Computed values

| Compound | Symmetry | System | Theory | Remark | Result |
|---|---|---|---|---|---|
| wurtzite GaN | P63mc | Li on Ga's site next to Mn on Ga's site, charge +1, spin 1/2, about Cs symmetry, nucleus: Ga with 4 N at 1.92 to 1.96 Å, 6.12 Å from the atom with the most spin, mean of 2 alike | PBEsol on HSE06 geometries | the ground state is unsure; may not be the lowest state of this charge; may be spin-contaminated | ⁶⁹Ga quadrupole coupling constant 13.3 MHz; spin density integrated over the atom's Voronoi cell 0.002 electrons |
| α-Al2O3 with a hydroxylated (1-102) facet carrying terminal OH at 4.1 nm⁻² and bridged OH at 4.1 nm⁻² | - | surface O atom (bonded to 3 Al, and to Hf of the adsorbate; 1.3 Å below the adsorbate-free surface's top heavy atom) beside intact adsorbed HfCl4, surface coverage 0.82 nm⁻² | r²SCAN+rVV10 | a bond of the surface opens | min. O-Al bond distance 1.85 angstrom; maximum bond distance r_max(O–Al) 2.08 angstrom; O–Hf bond length to the adsorbate 2.21 angstrom |
| non-crystalline In–Ga–Zn oxide with [In]:[Ga]:[Zn] = 2:3:1 | - | O atom (bonded to 1 In and 2 Ga; 3.24 Å from the defect) at interstitial H (charge -1; as a hydroxyl; nearest metals Ga at 2.5 Å, In at 2.6 Å, In at 2.7 Å, In at 3.0 Å and In at 3.2 Å) | HSE06 on r²SCAN geometries | such values missed their lab check; a learned potential made the glass; it may ionize in a larger cell; metals trap two of the electrons, and in HSE06 such forms are almost never as stable as charge +1 | ¹⁷O C_Q 5.13 MHz |
| HfO2(001) (monoclinic, clean surface) | - | N atom (bonded to 2 C and Hf, and to Hf of the surface; N-C 1.47 Å, N-Hf 2.29 Å, N-surface Hf 2.22 Å) of intact adsorbed HfCp(NMe2)3, surface coverage 0.95 nm⁻² | r²SCAN ΔSCF on r²SCAN+rVV10 geometries | its lab check passed, but had no case like this; the surface is metastable, as it has a lower form; partly dissociated, with a bond stretched by over 18%; a bond of the surface opens | EB(N 1s) (adsorbate-free surface E_vac = 0, calibrated to one experimental line) 403.20 eV |
| beta-N4Si3 | - | vacancy–B defect pair (VN–BSi), N site with 3 Si ligands, mean bond length 1.73 Å, net spin moment 0 μB when the charge is +2 and 1 μB when it is +1 | hybrid DFT (HSE06) | one charge is never the lowest (negative U) | trap level Et − Ev (2+/1+) 1.59 eV; trap depth Ec − Et (2+/1+) 4.18 eV |
| 2H-MoTe2 | P6_3/mmc, no. 194 | substitutional F impurity at the Te site (FTe), chemical potentials referenced to the elemental phases | hybrid DFT (HSE06) | not checked against measurements | formation energy with the Fermi level at midgap -0.83 eV; ground-state defect charge for EF − EV = Eg/2 0.00 e; formation energy (charge +1, Fermi level at VBM) -1.34 eV; formation energy (charge 0, Fermi level at VBM) -0.83 eV |
| 4H-CSi | P6_3mc, no. 186 | substitutional Al impurity at the C site (AlC), 4H, Al displaced from the h C lattice site like an interstitial adjacent to a vacancy, +3 charge state, 2 unpaired electrons, no free-carrier scattering, directional average | HSE06 (partly with r²SCAN force constants) + T-matrix and Boltzmann transport | the same calculation in r2SCAN missed its lab check on dopants that give free carriers; the defect's scattering is probably a little low; leaves out scattering by the defect's spin or reorientation; from a small supercell, whose images affect the defect strongly | lattice thermal conductivity at 300 K for a defect concentration of 1 × 10¹⁷ cm⁻³ 468 W m-1 K-1; κL at 300 K with 1 × 10¹⁸ defects/cm³ 440 W m-1 K-1; κL at 300 K with 1 × 10¹⁹ defects/cm³ 328 W m-1 K-1; κ_latt(300 K) at a defect concentration of 1×10²⁰ cm⁻³ 166 W m-1 K-1 |
| Ge dangling bond with two Ge and one Si back-bond near the SiO2/Si0.25Ge0.75(001) interface, the Si0.25Ge0.75 relaxed | - | 0.5 Å into the Si0.25Ge0.75 from interface 2, total charge 0, reaction: Ge-H + H2O → Ge-OH + H2 | r²SCAN + harmonic transition-state theory | one path at one site in one model; only H's modes are counted; no tunnelling; not checked against measurements | H/D KIE for the forward step at 125 °C 5.3; H/D KIE for the forward step at 400 °C 2.9 |
| Sc-doped antipolar orthorhombic Pbca HfO2 with 6.25% Sc on the cation sites and 1.56% charge-compensating O vacancies on the O sites | - | εxx = εyy = +1% referred to the polar phase's (111) plane, this phase's own lowest-energy orientation, one SQS realization, Hf30Sc2O63 | DFT (PBEsol) | not checked against measurements | smallest of the three pseudocubic lattice parameters 5.025 angstrom; second-longest pseudocubic lattice parameter 5.069 angstrom; long-axis lattice parameter of the pseudocubic cell 5.246 angstrom |
| non-crystalline In–Ga–Zn oxide with [In]:[Ga]:[Zn] = 2:1:1 | - | Zn atom (bonded to 4 O; 3.38 Å from the defect) at interstitial H (charge -1; as a hydroxyl; nearest metals Zn at 2.6 Å, In at 2.7 Å, In at 3.0 Å, In at 3.1 Å and In at 3.1 Å) | DFT (r2SCAN) | not checked against measurements; a learned potential made the glass; metals trap two of the electrons, and in HSE06 such forms are almost never as stable as charge +1; includes a lasting rearrangement of the glass; without the cell's charged background, about 0.2 eV higher per unit of positive charge; with the core hole its sign may differ | Zn 1s binding energy shift without final-state effects, relative to the Zn average in the defect-free film -0.25 eV; Zn 1s BE shift (initial state only, same atom, defective minus pristine) -0.05 eV |
| monoclinic O2Zr | P2_1/c, no. 14 | Sc–Cl defect pair (ScZr–ClO), ground-state structure at each charge state q | DFT (r2SCAN) | its two charges lie on unlike sites or axes; not checked against measurements | trap level Et − Ev (2+/0) 0.15 eV; pressure dependence of the (+2/0) level above EV, d(ET − EV)/dP -7 meV/GPa; pressure coefficient of the energy separation from the (+2/0) level up to the CBM 8 meV/GPa |
| TaN | P-6m2 | free-standing 1.3 nm thick (0001) film, 9 atomic layers, both faces Ta-terminated, with 6.7 Cl atoms/nm² adsorbed in an ordered layer on the top face, 300 K, current along [11-20] | DFT (r2SCAN) | not checked against measurements; a slightly lower magnetic state may exist; the adsorbed atoms are so close that they probably repel and overlap; for the clean film: magnetic here, unlike the bulk, perhaps spuriously; for the clean film: functionals differ widely on its moments; for the clean film: not relaxed again in its lowest spin state; for the clean film: another spin state competes | G_bal/G_bal,clean along the same crystal direction 0.740 |
| bixbyite In2O3 | Ia-3 | Ti on In's site next to a vacancy of In, on the In site with 6 O neighbours at a mean 2.18 Å and the In site with 6 O neighbours at a mean 2.19 Å, net spin 1 μB at charge -1 and 0 μB at charge -2, in a metastable form at charge -1 | hybrid DFT (HSE06) | one charge is never the lowest (negative U); the carrier changes its orbital on the way; the host also self-traps holes; from an extrapolated curve; such barriers missed their lab check, and real ones can be far lower | classical barrier for hole capture at charge state -2 (configuration-coordinate diagram) 0.07 eV |
| Ta atom dissolved interstitially in amorphous Ru72B28 | - | largest-void insertion with ionic relaxation, mean of the per-site values | PBEsol on r²SCAN geometries | not checked against measurements; a learned potential made the glass | solution energy with bulk tantalum as the reference state -0.17 eV |
| homogeneous gas reaction Ti(CH3)Cl3 + SiF2 → Ti(SiClF2)(CH3)Cl2 (bond insertion) | - | - | PW6B95-D3(BJ)//ωB97X-D3(BJ) | the same calculation in ωB97M-V missed its lab check on transition metals' reaction enthalpies | ΔH_rxn at 298 K -43.5 kJ/mol |
| CH3N(CH2)CH2CH2N adsorbed on Co/Si-terminated CoSi2(110) | - | - | rev-vdW-DF2 | - | Bader charge on the adsorbate (net) -1.98 e; ΔΦ_ads at an area of 1.21 nm² per adsorbate -1.01 eV; top harmonic vibrational frequency of the adsorbed species 3035 cm^-1 |